Computed values

the (0 1 0) CaLaAgTe$_3$ surface (space group P2$_1$/m) (10.8 Å thick film) was studied in GGA-PBEsol, where its conduction band minimum below the vacuum level equals 4.00 eV.
Within HSE, the (1 0 0) Cd$_4$MnS$_4$Se surface (space group I$\bar{4}$) (9.2 Å thick film) is found to have a conduction band minimum below the vacuum level of 3.84 eV.
Within HSE06+D3, a two-dimensional (2D) nanosheet of AuAlClBr$_3$ (space group P1) (2 ML) (remark: doubtful) is found to have a conduction band minimum below the vacuum level of 3.67 eV.
A sheet of BSe (space group P-3m1) (1 layer) was studied in r2SCAN+D4, where its conduction band minimum below the vacuum level equals 2.62 eV.